Calculations on Ti2MoCu in Fm-3m with HSE06 yield a density of states within about 0.2 eV of the Fermi level of 0.618 states/eV per atom and a mean Fermi velocity of 4.504 10⁵ m/s. With SCAN+rVV10, we obtain for Be substituting for Ru in B20 RuGe in P213 (6.25% Be) a calculated gap between filled and empty levels of 0.159 eV. With r2SCAN+rVV10, we obtain for dicalcium silicate (001) in C2/c (11.9 Å film) an ionization energy of 6.8 eV. Calculations on germanium on the gallium site (site 3 of 3) in Ga5Al2As7 in Imm2 (1 in 10) with HSE06 yield a calculated widest gap near the Fermi level of 1.110 eV and a calculated gap between filled and empty levels of 0.000 eV. Calculations on Al6AsSb5 (100) in C2 (6.4 Å film) with TPSS yield an ionization energy of 5.1 eV. Calculations on bismuth on the tin site (12-fold site) in Pt5Sn2 in P4/mmm (25% Bi) with r2SCAN yield a lattice constant a of 4.033 Å, a lattice constant c of 7.712 Å, a mean distance from the doped site to its 12 nearest neighbours of 2.890 Å and a change in volume per atom of 2.104 %. Calculations on neutral interstitial hydrogen in La2Pt4GaAl3 in P-4m2 (40-atom cell, from the pure elements) with revTPSS (remark: doubtful: it includes the strain energy of another functional's geometry) yield a defect formation energy of 0.0 eV. With HSE12s, we obtain for a neutral In vacancy in In4NPAs2 in P-42m (32-atom cell) a density of states within about 0.4 eV of the Fermi level of 0.283 states/eV per atom. With PBEsol, we obtain for the (100) surface of RuIr2Co in I4/mmm (7.5 Å film) (remark: doubtful: the cells may be in different spin or electronic states, so their differences needn't come from the stated change) a spin polarisation near the Fermi level of -7.15 % and a largest spin moment on one atom of 1.471 μB. Calculations on As substituting for N (6-fold site) in Mg5ZnN4 in Pmmn (1 in 16) with r2SCAN (remark: doubtful) yield a substitution energy of 1.6 eV. Calculations on Li substituting for Zn in Nb2CuZn3 in P63/mmc (1 in 18) with HSE06 yield a substitution energy of 1.0 eV. Calculations on the (100) surface of Co2AgCu in I4/mmm (8.9 Å film) with HISS (remark: doubtful) yield a density of states within about 0.2 eV of the Fermi level of 0.214 states/eV per atom and a spin polarisation near the Fermi level of 11.06 %.